Computed values

| Formula | Space group | Case | Method | Remark | Result | measured |
|---|---|---|---|---|---|---|
| Mg2Pb2SSe3 | P3m1 | - | MS1 | - | orientationally averaged effective hole mass (harmonic average) 1.107 m_e | - |
| rhombohedral CuLi3Cl4 | R3m, rhombohedral | - | DFT-PBEsol | - | orientationally averaged effective hole mass (harmonic average) 1.410 m_e; Hill shear modulus 8.66 GPa; polycrystalline Young's modulus (Hill) 23.86 GPa; stiffness matrix element C11 49.81 GPa; stiffness matrix element C12 28.72 GPa | - |
| triclinic LuSeO3F | P-1, triclinic | -1.5% biaxial strain in the (001) plane, other dimensions held | DFT-PBEsol | - | orientationally averaged effective hole mass (harmonic average) 1.890 m_e | - |
| monoclinic AlGa2P3 | Cm, monoclinic | +2% biaxial strain in the (010) plane | DFT-PBEsol | - | orientationally averaged effective hole mass (harmonic average) 0.284 m_e; strain-induced change in total energy 8.749 meV atom⁻¹; average in-plane stress (σxx + σyy)/2 (tensile > 0) 3.503 GPa | - |
| tetragonal CdSrK2Sb2 | P-4m2, tetragonal | - | DFT-r2SCAN | doubtful | orientationally averaged effective hole mass (harmonic average) 0.421 m_e | - |
| GaAlSe2 | P-6m2 | -1% biaxial strain in the (0001) plane | rev-vdW-DF2 | - | orientationally averaged effective hole mass (harmonic average) 0.321 m_e; median ħω of optical transitions 4.696 eV; strain-induced change in total energy 1.888 meV atom⁻¹; average in-plane stress (σxx + σyy)/2 (tensile > 0) -1.133 GPa | - |
| 15R-zinc monosulfide | - | +3% biaxial strain in the (0001) plane | DFT (LDA) | - | orientationally averaged effective hole mass (harmonic average) 0.386 m_e; strain-induced change in total energy 16.63 meV atom⁻¹; average in-plane stress (σxx + σyy)/2 (tensile > 0) 4.499 GPa | unstrained ZnS (phase not stated): hole mass 0.59 m_e |
| monoclinic PtHfSSe3 | Cm, monoclinic | - | LMBJ | - | orientationally averaged effective hole mass (harmonic average) 1.101 m_e | - |
| tetragonal CaTiO3 | I4/mcm | +0.75% uniaxial strain along [110] | SOGGA11 | doubtful | orientationally averaged effective hole mass (harmonic average) 1.950 m_e | - |
| triclinic C4H4TlI3N2 | P-1, triclinic | - | rVV10 | doubtful | orientationally averaged effective hole mass (harmonic average) 3.111 m_e | - |
| orthorhombic Ge2N2O | Cmc2_1, orthorhombic | - | DFT (LDA) | doubtful | orientationally averaged effective hole mass (harmonic average) 1.492 m_e | - |
| GaSnO3 | P-31m | - | r²SCAN+D3(BJ) | - | orientationally averaged effective hole mass (harmonic average) 0.818 m_e | - |
| Zr3GeO8 | I-42m | at 1.5 GPa | GLLB-SC | doubtful | orientationally averaged effective hole mass (harmonic average) 2.222 m_e | - |
| monoclinic zirconium(IV) molybdate (ZrMo2O8) | C2/m, monoclinic | -1.6% uniaxial strain along [001] | vdW-DF-cx | - | orientationally averaged effective hole mass (harmonic average) 2.198 m_e | - |
| tetragonal Zr3Bi4O12 | I4/mmm, tetragonal | - | r²SCAN+D3(BJ) | - | orientationally averaged effective hole mass (harmonic average) 1.614 m_e | - |
| orthorhombic MnNa2S2 | Ibam, orthorhombic | - | HISS | not the ground state | orientationally averaged effective hole mass (harmonic average) 0.863 m_e; highest spin magnetic moment among all atomic sites 4.493 μ_B | - |